NdAl2Ge2 (P-3m1) | DFT-r2SCAN | 5d orbital population per Nd atom (occupied states): 2.2 | occupied Nd 5d band center relative to the Fermi level: -2.86 eV | 3p orbital population per Al atom (occupied states): 1.8 | occupied Al 3p band center relative to the Fermi level: -4.97 eV | 4s orbital population per Ge atom (occupied states): 1.3 | occupied Ge 4s band center relative to the Fermi level: -9.44 eV
B2Rh5SnZn2 (P4/mbm, No. 127) | DFT-r2SCAN | 5p orbital population per Sn atom (occupied states): 2.7 | occupied Sn 5p band center relative to the Fermi level: -4.54 eV | 2p orbital population per B atom (occupied states): 2.4 | occupied B 2p band center relative to the Fermi level: -4.94 eV
Ni4P4Ti3 (Pm, No. 6) | DFT-r2SCAN | 3d orbital population per Ti atom (occupied states): 3.0 | occupied Ti 3d band center relative to the Fermi level: -2.63 eV | 3d orbital population per Ni atom (occupied states): 8.8 | occupied Ni 3d band center relative to the Fermi level: -2.73 eV | 3p orbital population per P atom (occupied states): 3.9 | occupied P 3p band center relative to the Fermi level: -4.83 eV
Cl8Cr3Na2 (C2/m, No. 12) | r2SCAN+U+rVV10 | 3d orbital population per Cr atom (occupied states): 4.6 | DOS-weighted average of E − E_VBM over occupied Cr 3d states: -1.92 eV | 3p orbital population per Cl atom (occupied states): 5.6 | DOS-weighted average of E − E_VBM over occupied Cl 3p states: -3.81 eV
Pb2Cu(BO3)2 (P21/c) | r2SCAN+U | 6s orbital population per Pb atom (occupied states): 1.9 | DOS-weighted average of E − E_VBM over occupied Pb 6s states: -5.41 eV | 6p orbital population per Pb atom (occupied states): 0.9 | DOS-weighted average of E − E_VBM over occupied Pb 6p states: -3.20 eV | 3d orbital population per Cu atom (occupied states): 9.2 | DOS-weighted average of E − E_VBM over occupied Cu 3d states: -3.60 eV
CSn2Ti4 (I4/mmm, No. 139) | DFT-r2SCAN | 2p orbital population per C atom (occupied states): 3.4 | occupied C 2p band center relative to the Fermi level: -3.93 eV
AgCu2GaSc4 (R-3m, No. 166) | DFT-r2SCAN | 3d orbital population per Sc atom (occupied states): 1.9 | occupied Sc 3d band center relative to the Fermi level: -1.84 eV | 3d orbital population per Cu atom (occupied states): 9.7 | occupied Cu 3d band center relative to the Fermi level: -3.19 eV | 4d orbital population per Ag atom (occupied states): 9.7 | occupied Ag 4d band center relative to the Fermi level: -5.62 eV
AgAu2In (Fm-3m, No. 225) | DFT-r2SCAN | 5p orbital population per In atom (occupied states): 2.5 | occupied In 5p band center relative to the Fermi level: -3.88 eV
C2Sc3 (R-3c, No. 167) | DFT-r2SCAN | 3d orbital population per Sc atom (occupied states): 1.7 | 2p orbital population per C atom (occupied states): 3.5 | occupied C 2p band center relative to the Fermi level: -2.48 eV
AuC2GaMn4 (P-6m2, No. 187) | DFT-r2SCAN | 4p orbital population per Ga atom (occupied states): 2.4 | occupied Ga 4p band center relative to the Fermi level: -3.97 eV | 2p orbital population per C atom (occupied states): 3.4 | occupied C 2p band center relative to the Fermi level: -5.41 eV
BaMgCuAs2 (I-4m2) | DFT-r2SCAN | 5p orbital population per Ba atom (occupied states): 6.0 | occupied Ba 5p band center relative to the Fermi level: -13.48 eV | 3d orbital population per Cu atom (occupied states): 9.8 | occupied Cu 3d band center relative to the Fermi level: -2.56 eV | 4s orbital population per As atom (occupied states): 1.8 | occupied As 4s band center relative to the Fermi level: -10.43 eV
SrRu4Sb12 (Im-3) | DFT-r2SCAN | 4d orbital population per Ru atom (occupied states): 7.7 | occupied Ru 4d band center relative to the Fermi level: -1.74 eV | 5s orbital population per Sb atom (occupied states): 1.7 | occupied Sb 5s band center relative to the Fermi level: -8.99 eV | 5p orbital population per Sb atom (occupied states): 3.3 | occupied Sb 5p band center relative to the Fermi level: -2.70 eV
As2Mg2Ra (P-3m1, No. 164) | r2SCAN+rVV10 | 4s orbital population per As atom (occupied states): 1.8 | DOS-weighted average of E − E_VBM over occupied As 4s states: -9.50 eV | 4p orbital population per As atom (occupied states): 5.0 | DOS-weighted average of E − E_VBM over occupied As 4p states: -1.49 eV
LaPd3As2 (C2/m) | DFT-r2SCAN | 5d orbital population per La atom (occupied states): 2.1 | occupied La 5d band center relative to the Fermi level: -2.94 eV | 4f orbital population per La atom (occupied states): 0.2 | occupied La 4f band center relative to the Fermi level: -2.04 eV | 4d orbital population per Pd atom (occupied states): 9.2 | occupied Pd 4d band center relative to the Fermi level: -3.29 eV
O8Sn3Zn2 (C2/m, No. 12) | DFT-r2SCAN | 2p orbital population per O atom (occupied states): 5.1 | DOS-weighted average of E − E_VBM over occupied O 2p states: -2.46 eV
Mo2Nb3W2 (P-1, No. 2) | DFT-r2SCAN | 4d orbital population per Nb atom (occupied states): 4.2 | occupied Nb 4d band center relative to the Fermi level: -2.03 eV | 5d orbital population per W atom (occupied states): 4.9 | occupied W 5d band center relative to the Fermi level: -2.43 eV | 4d orbital population per Mo atom (occupied states): 5.2 | occupied Mo 4d band center relative to the Fermi level: -2.33 eV
C11H15BO3 (P-1, No. 2) | r2SCAN+rVV10 | 2p orbital population per O atom (occupied states): 4.8 | DOS-weighted average of E − E_VBM over occupied O 2p states: -3.59 eV
Fe17H3Sm2 (R-3m, No. 166) | DFT-r2SCAN | 5d orbital population per Sm atom (occupied states): 2.5 | occupied Sm 5d band center relative to the Fermi level: -2.51 eV | 3d orbital population per Fe atom (occupied states): 6.7 | occupied Fe 3d band center relative to the Fermi level: -2.51 eV | 1s orbital population per H atom (occupied states): 1.2 | occupied H 1s band center relative to the Fermi level: -6.88 eV
Au2Ga2Y (P4/nmm, No. 129) | DFT-r2SCAN | 4p orbital population per Ga atom (occupied states): 2.5 | occupied Ga 4p band center relative to the Fermi level: -3.43 eV
Co4S8Sn (F-43m, No. 216) | DFT-r2SCAN | 3d orbital population per Co atom (occupied states): 7.7 | DOS-weighted average of E − E_VBM over occupied Co 3d states: -1.45 eV | 5s orbital population per Sn atom (occupied states): 1.2 | DOS-weighted average of E − E_VBM over occupied Sn 5s states: -8.64 eV | 5p orbital population per Sn atom (occupied states): 1.9 | 3p orbital population per S atom (occupied states): 4.5
As3Cr3K2 (Amm2, No. 38) | DFT-r2SCAN | 4p orbital population per As atom (occupied states): 4.0 | occupied As 4p band center relative to the Fermi level: -2.61 eV
NiPdTaTe3 (P21/m, No. 11) | r2SCAN+rVV10 | 3d orbital population per Ni atom (occupied states): 8.9 | occupied Ni 3d band center relative to the Fermi level: -2.15 eV | 4d orbital population per Pd atom (occupied states): 9.3 | occupied Pd 4d band center relative to the Fermi level: -3.18 eV | 5d orbital population per Ta atom (occupied states): 4.1 | occupied Ta 5d band center relative to the Fermi level: -2.87 eV
Mn2Cu3Sb4 (P63/mmc) | DFT-r2SCAN | 3d orbital population per Mn atom (occupied states): 5.8 | occupied Mn 3d band center relative to the Fermi level: -2.76 eV | 3d orbital population per Cu atom (occupied states): 9.8 | occupied Cu 3d band center relative to the Fermi level: -3.20 eV | 5s orbital population per Sb atom (occupied states): 1.7 | occupied Sb 5s band center relative to the Fermi level: -9.79 eV
Ge4Ta3Ti3 (Amm2, No. 38) | DFT-r2SCAN | 3d orbital population per Ti atom (occupied states): 3.0 | occupied Ti 3d band center relative to the Fermi level: -1.96 eV | 5d orbital population per Ta atom (occupied states): 4.1 | occupied Ta 5d band center relative to the Fermi level: -2.33 eV | 4s orbital population per Ge atom (occupied states): 1.3 | occupied Ge 4s band center relative to the Fermi level: -9.80 eV
NbPt2V (P4/mmm, No. 123) | DFT-r2SCAN | 4d orbital population per Nb atom (occupied states): 4.3 | occupied Nb 4d band center relative to the Fermi level: -2.81 eV | 3d orbital population per V atom (occupied states): 3.9 | occupied V 3d band center relative to the Fermi level: -1.69 eV | 5d orbital population per Pt atom (occupied states): 8.8 | occupied Pt 5d band center relative to the Fermi level: -4.38 eV
Ca6Sb2ON (Fm-3m) | DFT-r2SCAN | 5s orbital population per Sb atom (occupied states): 1.8 | occupied Sb 5s band center relative to the Fermi level: -10.50 eV | 5p orbital population per Sb atom (occupied states): 4.9 | occupied Sb 5p band center relative to the Fermi level: -3.65 eV | 2p orbital population per O atom (occupied states): 5.4 | occupied O 2p band center relative to the Fermi level: -5.87 eV
Ta4Nb3Au (Pmmm) | DFT-r2SCAN | 5d orbital population per Ta atom (occupied states): 3.9 | occupied Ta 5d band center relative to the Fermi level: -1.89 eV | 4d orbital population per Nb atom (occupied states): 4.4 | occupied Nb 4d band center relative to the Fermi level: -1.82 eV | 5d orbital population per Au atom (occupied states): 9.4 | occupied Au 5d band center relative to the Fermi level: -5.75 eV
La11Ni4Sn6 (C2/m, No. 12) | DFT-r2SCAN | 5d orbital population per La atom (occupied states): 2.1 | occupied La 5d band center relative to the Fermi level: -1.68 eV | 4f orbital population per La atom (occupied states): 0.1 | occupied La 4f band center relative to the Fermi level: -1.28 eV | 3d orbital population per Ni atom (occupied states): 8.8 | occupied Ni 3d band center relative to the Fermi level: -1.72 eV
F8Hg2Rb (P-1, No. 2) | DFT-r2SCAN | 4p orbital population per Rb atom (occupied states): 6.0 | occupied Rb 4p band center relative to the Fermi level: -7.85 eV | 5d orbital population per Hg atom (occupied states): 9.3 | occupied Hg 5d band center relative to the Fermi level: -6.37 eV | 2p orbital population per F atom (occupied states): 5.6 | occupied F 2p band center relative to the Fermi level: -2.93 eV
FGeO4P (Pnma, No. 62) | DFT-r2SCAN | 4s orbital population per Ge atom (occupied states): 0.5 | DOS-weighted average of E − E_VBM over occupied Ge 4s states: -9.74 eV | 4p orbital population per Ge atom (occupied states): 0.9 | DOS-weighted average of E − E_VBM over occupied Ge 4p states: -6.53 eV | 3p orbital population per P atom (occupied states): 1.1 | DOS-weighted average of E − E_VBM over occupied P 3p states: -5.44 eV
Cl4F2Rb2U (C2/m, No. 12) | r2SCAN+U | 4p orbital population per Rb atom (occupied states): 6.0 | DOS-weighted average of E − E_VBM over occupied Rb 4p states: -10.13 eV | 6d orbital population per U atom (occupied states): 1.4 | DOS-weighted average of E − E_VBM over occupied U 6d states: -4.13 eV | 5f orbital population per U atom (occupied states): 2.7 | DOS-weighted average of E − E_VBM over occupied U 5f states: -1.06 eV
AgCa2Rh5Si2 (P4/mbm, No. 127) | DFT-r2SCAN | 4d orbital population per Rh atom (occupied states): 8.6 | occupied Rh 4d band center relative to the Fermi level: -2.34 eV | 4d orbital population per Ag atom (occupied states): 9.8 | occupied Ag 4d band center relative to the Fermi level: -4.30 eV | 3p orbital population per Si atom (occupied states): 2.7 | occupied Si 3p band center relative to the Fermi level: -4.15 eV